Calculated properties

Within r2SCAN+rVV10, Ti$_2$SbSe$_6$ (#12) is found to have an interband ε$_2$ at 0.5 eV of 8.5, an interband ε$_2$ at 0.75 eV of 25, an interband ε$_2$ at 1 eV of 18, an interband ε$_2$ at 1.25 eV of 9.5, an interband ε$_2$ at 1.5 eV of 8.3 and an interband ε$_2$ at 2 eV of 7.3.
Within DFT (r2SCAN), TiNbNi6 (P-6m2) is found to have an interband ε$_2$ at 0.5 eV of 17, an interband ε$_2$ at 0.75 eV of 26, an interband ε$_2$ at 1 eV of 28, an interband ε$_2$ at 1.25 eV of 42, an interband ε$_2$ at 1.5 eV of 44 and an interband ε$_2$ at 2 eV of 46.
Within DFT (r2SCAN), La$_2$Pt$_7$ (#166) is found to have an interband ε$_2$ at 0.5 eV of 87, an interband ε$_2$ at 0.75 eV of 51, an interband ε$_2$ at 1 eV of 40, an interband ε$_2$ at 1.25 eV of 34, an interband ε$_2$ at 1.5 eV of 34 and an interband ε$_2$ at 2 eV of 26.
Within DFT (r2SCAN), Sr$_2$Mg$_3$Au$_6$ (#167) is found to have an interband ε$_2$ at 3 eV of 5.8 and an interband ε$_2$ at 5 eV of 4.4.
Within DFT (r2SCAN), YZrCu$_2$Ga$_2$ (#187) is found to have an interband ε$_2$ at 3 eV of 11 and an interband ε$_2$ at 5 eV of 9.9.
Ba2Cu3As4 (Ibam) was studied in DFT (r2SCAN), where its interband ε$_2$ at 0.5 eV equals 11, its interband ε$_2$ at 0.75 eV equals 8.7, its interband ε$_2$ at 1 eV equals 9.5, its interband ε$_2$ at 1.25 eV equals 8.5, its interband ε$_2$ at 1.5 eV equals 9.6 and its interband ε$_2$ at 2 eV equals 15.
Within DFT (r2SCAN), Ca3Ag8 (Im-3m) is found to have an interband ε$_2$ at 0.5 eV of 154, an interband ε$_2$ at 0.75 eV of 71, an interband ε$_2$ at 1 eV of 34, an interband ε$_2$ at 1.25 eV of 16, an interband ε$_2$ at 1.5 eV of 13 and an interband ε$_2$ at 2 eV of 7.1.
Mg$_4$Ag$_2$Ga$_3$ (#12) was studied in DFT (r2SCAN), where its interband ε$_2$ at 3 eV equals 8.3 and its interband ε$_2$ at 5 eV equals 2.1.
YMg3Zn8 (R3m) was studied in DFT (r2SCAN), where its interband ε$_2$ at 3 eV equals 12 and its interband ε$_2$ at 5 eV equals 3.4.
Within DFT (r2SCAN), CrAl$_7$ (#225) is found to have an interband ε$_2$ at 0.5 eV of 152, an interband ε$_2$ at 0.75 eV of 83, an interband ε$_2$ at 1 eV of 58, an interband ε$_2$ at 1.25 eV of 45, an interband ε$_2$ at 1.5 eV of 40 and an interband ε$_2$ at 2 eV of 41.
Within DFT (r2SCAN), Sr$_2$Ag$_2$In$_3$ (#12) is found to have an interband ε$_2$ at 0.5 eV of 81, an interband ε$_2$ at 0.75 eV of 46, an interband ε$_2$ at 1 eV of 36, an interband ε$_2$ at 1.25 eV of 32, an interband ε$_2$ at 1.5 eV of 27 and an interband ε$_2$ at 2 eV of 16.
Y$_2$Pt$_4$Ga$_5$ (#69) was studied in DFT (r2SCAN), where its interband ε$_2$ at 0.5 eV equals 81, its interband ε$_2$ at 0.75 eV equals 57, its interband ε$_2$ at 1 eV equals 36, its interband ε$_2$ at 1.25 eV equals 30, its interband ε$_2$ at 1.5 eV equals 25 and its interband ε$_2$ at 2 eV equals 15.
Within DFT (r2SCAN), ZnGa$_2$Sn (#63) is found to have an interband ε$_2$ at 3 eV of 8.6 and an interband ε$_2$ at 5 eV of 1.5.
Hf$_3$C$_2$ (#70) was studied in DFT (r2SCAN), where its interband ε$_2$ at 0.5 eV equals 51, its interband ε$_2$ at 0.75 eV equals 29, its interband ε$_2$ at 1 eV equals 19, its interband ε$_2$ at 1.25 eV equals 19, its interband ε$_2$ at 1.5 eV equals 18 and its interband ε$_2$ at 2 eV equals 15.
Within DFT (r2SCAN), Sc4GeTeSe2 (P2/m) is found to have an interband ε$_2$ at 3 eV of 7.0 and an interband ε$_2$ at 5 eV of 8.3.
La$_3$RuPd$_2$ (#123) was studied in DFT (r2SCAN), where its interband ε$_2$ at 3 eV equals 13 and its interband ε$_2$ at 5 eV equals 9.4.